Computed values

Q: What does harmonic transition-state theory on r2SCAN+rVV10//rev-vdW-DF2 give for the surface step Si2H6* + Cl* → SiH3SiH2* + HCl* on the (111) face of copper (remark: the same calculation in rev-vdW-DF2 missed its lab check on barriers)?
A: The log10 of the backward rate constant in s⁻¹ (300 °C, per site at unit coverages) is 11.8.

Q: What does HSE06 + Boltzmann transport with a constant mean free path give for BaGe2Li2Mg2 (R-3m) (DFT-r2SCAN optimised crystal structure) (remark: not checked against measurements; its Fermi surface is small, so slight doping could change this greatly)?
A: The transverse orbital magnetoresistance Δρ/ρ (averaged over three axes, with field times mean free path at 100 T nm) is 7.8 %, the transverse orbital magnetoresistance Δρ/ρ (averaged over three axes, with field times mean free path at 1000 T nm) is 300 %, the longitudinal orbital magnetoresistance Δρ/ρ (averaged over three axes, with field times mean free path at 100 T nm) is 2.8 % and the longitudinal orbital magnetoresistance Δρ/ρ (averaged over three axes, with field times mean free path at 1000 T nm) is 36 %.

Task: estimate the DFT (r2SCAN) result for a pair made of phosphorus replacing nitrogen and oxygen replacing nitrogen in GaN (charge state +1) (remark: such values missed their lab check).
Answer: initial-state N 1s binding-energy shift from the perfect crystal (mean over 2 atoms 3.5 Å from the defect's centre) 0.52 eV, initial-state N 1s binding-energy shift from the perfect crystal (one atom 3.9 Å from the defect's centre) 0.54 eV, initial-state N 1s binding-energy shift from the perfect crystal (mean over 2 atoms 4.2 Å from the defect's centre) 0.46 eV and initial-state N 1s binding-energy shift from the perfect crystal (mean over 2 atoms 4.5 Å from the defect's centre) 0.46 eV

Q: What does r2SCAN+rVV10 give for the reaction [C2H5O]* + MoF6 → F* + [C2H5O]MoF5 at a full inhibitor layer of ethanol (bound by EtOH + OH* → C2H5O* + H2O; 3.4 per nm²) on amorphous SiO2 with 4.1 OH/nm² (in-plane cell area 1.45 nm²) (remark: one patch of a glass that a learned potential made; the slab has a lower form)?
A: The Bader charge of the reacting Si atom at the transition state is 3.35 e, the Bader charge of the reacting O atom at the transition state is -1.08 e, the Bader charge of the reacting Mo atom at the transition state is 3.14 e and the Bader charge of the reacting F atom at the transition state is -0.81 e.

Q: What does ωB97X-D3(BJ) give for the transition state of the gas-phase reaction HfCpCl3 + Si(NH2)(OSiH3)3 → Hf(NHSi(OSiH3)3)Cl3 + CpH (singlet path; second reactant: a molecular model of an amino group on oxide; surface modeled: silicon oxynitride) (remark: another of the model's groups binds in the highest saddle, which may lie too low)?
A: The Hf-C distance (breaking bond) is 2.57 Å, the Hf-C Mayer bond order (breaking bond) is 0.70, the H-N distance (breaking bond) is 1.42 Å, the H-N Mayer bond order (breaking bond) is 0.30, the Hf-N distance (forming bond) is 2.19 Å and the Hf-N Mayer bond order (forming bond) is 0.72.

Task: estimate the DD-RSH-CAM result for S on Se's site in alpha-GeSe (Pnma).
Answer: distance from the S atom to its nearest neighbour, Ge (charge 0) 2.41 Å and displacement of the S atom from the lattice site (charge 0) 0.09 Å

Q: What does r2SCAN+rVV10 give for the reaction P-O + H2O → P-OH + H-O of one molecule with one P-O bond in Si28B6P4O75 model of BPSG with three B and two P for every 14 Si (at one 1.58 Å bond picked for a low product, with the attacked P bonded to 4 O, and the leaving O to 1 P and 1 Si at an angle of 122° to the bond, in the product) (remark: the glass is a bond-switching model; other bonds change too)?
A: The Bader charge of the attacked P is 3.81 e, the Bader charge of the leaving O is -1.42 e, the Bader charge of the molecule's O is -1.43 e and the Bader charge of the transferred H is 0.64 e.

Task: estimate the r2SCAN+rVV10 result for SiMe2(NMe2)2 adsorbed on β-Si3N4(0001) with 6.0 NH2 and 6.0 NH per nm² (not dissociated, surface concentration 0.67E14 cm-2).
Answer: deformation energy of the surface 0.01 eV, deformation energy of the adsorbate 0.04 eV, interaction energy of the deformed adsorbate and surface -0.66 eV and nonlocal dispersion term of the adsorption energy -0.40 eV

Q: What does RPBE-D3//r2SCAN+rVV10 give for HCl on clean Si0.5Ge0.5(100)-p(2×2) with buckled dimers (coverage 0.82 per nm², reacted: split into Cl (on Si) and H (on Ge), 1 Cl-H bond opened) (remark: the same calculation in r2SCAN+rVV10 missed its lab check; one random arrangement of the alloy; other products may be lower)?
A: The reactive adsorption energy from the gas (negative if exothermic) is -1.98 eV.

Task: estimate the LAK on r2SCAN geometries result for an H atom (of a hydroxyl; nearest O at 1.026 and 1.47 Å; its O has Ga at 1.96 Å (which has 5 O), In at 2.40 Å (6 O), In at 2.53 Å (4 O), In at 2.57 Å (6 O)) at interstitial H (charge -1; as a hydroxyl; nearest metals In at 2.3 Å, Ga at 2.5 Å, In at 2.5 Å, Ga at 2.8 Å and Zn at 3.0 Å) in amorphous InGaZnO4 cooled from the melt at 3 K/ps (remark: such values missed their lab check, which had only other elements; a learned potential made the glass; metals trap two of the electrons, and in HSE06 such forms are almost never as stable as charge +1).
Answer: quadrupole coupling C_Q of ²H 0.130 MHz and field-gradient asymmetry η 0.13

Task: estimate the r2SCAN+rVV10//rev-vdW-DF2 result for CH2CH* → CH2* + CH* on Co(0001) (remark: not checked against measurements).
Answer: reaction energy (each species adsorbed separately) 0.45 eV

Q: What does r2SCAN+rVV10 give for the band of the scissor of SiH2 bonded to two Si (one mode per cell) at the reacting site after the step Si2H6(g) → Si2H5* + H* (at the two atoms of one dimer (bare Si and bare Si)) on Si (001) (2×1 phase, H-capped elsewhere) (2.4 nm² per periodic cell) (remark: not checked against measurements; this method's intensities are noisy on Si and Ge, and weak ones by twofold or more; the product may have lower forms)?
A: The infrared intensity (per cell, field normal to the surface) is 13 km/mol.

Q: What does rev-vdW-DF2//r2SCAN+rVV10 give for the etch step *ReBr2 + *Br → ReBr3(g) (the Re is an adatom, and takes Br from the terrace) on Re(0001) with 1.0 Br per nm² on its terrace (1.05 nm² cell) (remark: not checked against measurements; the initial surface has a lower form; the open-shell product is less sure)?
A: The reaction energy (to the separated products) is 6.72 eV.

Q: What does r2SCAN on r2SCAN+rVV10 geometries give for a Cl atom (in Cl4Nb; bonded to Nb, and to Al of the surface; one of 2 alike) of reacted NbCl5 (split into Cl4Nb (on Al and O) and Cl (on Al)) on bare α-Al2O3(0001) (coverage 0.73 per nm²) (remark: other products may be lower)?
A: The Bader charge of Cl (ground state) is -0.72 e, the Bader charge of Cl (with the core hole, counting its charge) is 0.00 e, the adsorbate's gain of Bader electrons with the core hole (which overstates the charge transfer) is 0.22 and the range of the initial-state Cl 2p3/2 shifts over the like atoms (highest less lowest) is 0.20 eV.

Q: What does PBEsol on r2SCAN geometries give for one impact of a neutral 50 eV Ne atom on uncovered (-111) face of HfO2 in the monoclinic phase (incident along the normal, aimed at a point 0.1 Å from the highest Hf atom, on a line that passes 1.69 Å from O at the top and 0.10 Å from Hf 0.9 Å below the top, slab at 0 K) (remark: not checked against measurements; the pseudopotentials make the closest collision's repulsion too high; one trajectory, not a mean; too near zero to tell its sign)?
A: The lasting energy change (of the relaxed slab and whatever left it, at rest, over the untouched slab and the free projectile) is 0.11 eV.

Q: What does LAK with a full core hole on r2SCAN geometries give for an O atom (neighbours Zn at 1.99 Å (which has 4 O), In at 2.07 Å (5 O), In at 2.09 Å (5 O)) in amorphous 3:1:1 indium-gallium-zinc oxide (defect-free quenched configuration #2, spectral broadening 1 eV, measured ZnO peak used as the energy calibration standard) (remark: not checked against measurements; a learned potential made the glass)?
A: The peak cross-section of the O K-edge absorption (1st of 4 peaks) is 0.81 Mb, the peak cross-section of the O K-edge absorption (2nd of 4 peaks) is 0.72 Mb, the peak cross-section of the O K-edge absorption (3rd of 4 peaks) is 0.73 Mb and the peak cross-section of the O K-edge absorption (4th of 4 peaks) is 0.60 Mb.

Task: estimate the r2SCAN-D4/SMD//B3LYP-D4 result for the cleavage of the Si–O bond by aqueous NH2O⁻ in the Si(OH)3-OSiH3 cluster model of SiO2 (with 3 extra explicit water molecules and 1 M etchant, via an associative route) (remark: this method missed its lab check).
Answer: Gibbs energy barrier at 25 °C (largest rise from the reactants or any minimum reached first) 60.3 kJ/mol and log10 of the Eyring rate per bond in s⁻¹ (25 °C, 1 mol/L of etchant) 2.2

Task: estimate the ωB97M-V/SMD//B3LYP-D4 result for the aqueous reaction Si(OH)2(NH2)(NHSiH3) + H2O → SiH3(NH2) + Si(OH)3(NH2) (undissociated molecules at 1 mol/L in pure water, no explicit solvent) (remark: checked against only a few measurements).
Answer: Gibbs energy of reaction at 25 °C -38.7 kJ/mol and electronic energy of reaction -22.3 kJ/mol

Task: estimate the DFT (r2SCAN) result for an O atom (bonded to 2 Ga and 1 Zn; 3.56 Å from the defect) at interstitial H (charge -1; as a hydroxyl; nearest metals Ga at 2.5 Å, Ga at 2.6 Å, Ga at 2.9 Å, Ga at 3.0 Å and Zn at 3.2 Å) in amorphous 1:2:1 indium-gallium-zinc oxide (remark: not checked against measurements; a learned potential made the glass; metals trap two of the electrons, and in HSE06 such forms are almost never as stable as charge +1; without the cell's charged background, about 0.2 eV higher per unit of positive charge; with the core hole its sign may differ).
Answer: initial-state O 1s binding-energy shift (relative to its element's mean in the defect-free film) 0.14 eV and initial-state O 1s binding-energy shift (relative to the same atom without the defect) 0.04 eV

Task: estimate the DFT-PBEsol result for Sr and Ge co-doped wurtzite GaN (25% and 25% of cation sites, respectively) (σ = 0, single SQS configuration, Ga24Sr12Ge12N48) (remark: not checked against measurements).
Answer: lattice constant a 3.390 Å and lattice constant c 5.356 Å

Task: estimate the ωB97M-V//ωB97X-D3(BJ) result for gaseous SiH2(nPr) (name: dihydrido(propyl)silicon).
Answer: Si 3p share of the extra electron's orbital in the relaxed anion 71 %, Si 3s share of the extra electron's orbital in the relaxed anion 18 %, H 1s share of the extra electron's orbital in the relaxed anion 5 %, C 2p share of the extra electron's orbital in the relaxed anion 4 % and root-mean-square radius of the extra electron's orbital in the relaxed anion 1.8 Å

Task: estimate the PBEsol on r2SCAN+rVV10 geometries result for a substrate-free ZrO2 film 6 cation layers thick, cut parallel to the (010) plane of the monoclinic P21/c crystal (each surface carrying 2 added H2O per 27 Å²) (remark: not checked against measurements).
Answer: energy relative to the bulk monoclinic (P21/c) phase and free H2O at 0 K -54.9 meV per cation

Task: estimate the BEEF-vdW on rescaled rev-vdW-DF2 geometries result for inward diffusion of C at the Al/Sc-terminated Al3Sc(111) surface (1.1 C atoms/nm², from its most stable site up to 2.15 Å deep to that 2.15 to 4.3 Å deep) (remark: not checked against measurements).
Answer: overall barrier (without zero-point energy) 1.98 eV

Task: estimate the r2SCAN+rVV10 result for tetragonal P42/nmc Hf0.5Zr0.5O2 with La and Ta substituting 3.12% and 3.12% of the cations, respectively (σ = 0, single SQS configuration, Hf15Zr15LaTaO64).
Answer: effective coordination number of Ta 4.8, mean bond length of Ta 1.954 Å, effective coordination number of O 3.2 and mean bond length of O 2.142 Å